Calculated properties

At the r²SCAN+rVV10 level, Co_5 cluster on the clean TiN(100) surface (lowest flat-lying form) shows a shortest Co-Co distance in the cluster of 2.32 Å, a shortest bond length to surface N of 1.85 Å, a total Bader charge of the cluster of -0.02 e, a μ$_{spin}$(cluster), Hirshfeld of 9.2 Bohr magnetons and an adhesion energy from a single-point free-cluster reference at the supported geometry (positive if bound) of 8.13 eV.